With r2SCAN meta-GGA, we obtain for Bi substituting for Cu at the Σ5 (210)[001] symmetric tilt grain boundary in fcc Cu (one Bi atom per 0.14 nm² of boundary, pulled along its normal at 0 K with the lateral lattice held, 30-site bicrystal 3.6 Å across at its narrowest with boundaries 12 Å apart) (remark: not checked against measurements) a segregation-induced change in ideal GB tensile strength relative to the clean GB of -44.7 %.